C15 Cr2Ta, Li incorporated on the Cr sublattice, 6.25% Li by PBEsol → density of states within about 0.4 eV of the Fermi level 0.839 states/eV per atom
Mg3Si2 (P4/mbm, No. 127), neutral Mg-site vacancy (4-fold site), 40-atom cell by HSEsol → density of states within about 0.4 eV of the Fermi level 0.228 states/eV per atom
Ru2B3 (P63/mmc), Cr substituting for Ru, 1 in 16 by r²SCAN+rVV10 → density of states within about 0.4 eV of the Fermi level 0.212 states/eV per atom
LiMgRh2Zn2 (P1, No. 1) by optPBE-vdW → density of states within about 0.4 eV of the Fermi level 0.384 states/eV per atom
BiSc6Se3 (P21/m, No. 11) by r²SCAN+rVV10 → density of states within about 0.4 eV of the Fermi level 0.655 states/eV per atom
Al9Cu4Ni2 (P-3m1, No. 164), neutral Cu-site vacancy (next to 8 Al and 3 Cu), 45-atom cell by r2SCAN → density of states within about 0.4 eV of the Fermi level 0.210 states/eV per atom
MgS8Sr3Y3 (R-3m, No. 166), N incorporated on the S sublattice (6-fold site), 1 in 16 by SG4 → density of states within about 0.4 eV of the Fermi level 0.137 states/eV per atom
HfNb2Si2Zr (I4mm, No. 107), Ge incorporated on the Si sublattice (next to 4 Hf, 4 Nb and 1 Zr), 1 in 10 by HISS → density of states within about 0.4 eV of the Fermi level 0.378 states/eV per atom